Calculated properties

Task: estimate the HSE06 on r2SCAN geometries result for an O atom (bonded to 1 In, 1 Ga and 2 Zn; 2.65 Å from the defect) at an O vacancy holding one H (charge -1; as H on metal; the missing O was bonded to 2 Ga and 1 Zn; nearest metals Zn at 1.4 Å, Ga at 1.4 Å, Ga at 2.0 Å, Zn at 3.4 Å and Zn at 3.7 Å) in amorphous InGaZnO4 (cooled at 3 K/ps) (remark: such values missed their lab check; a learned potential made the glass; it may ionize in a larger cell; metals trap two of the electrons, and in HSE06 such forms are almost never as stable as charge +1).
Answer: quadrupole coupling C_Q of ¹⁷O -3.56 MHz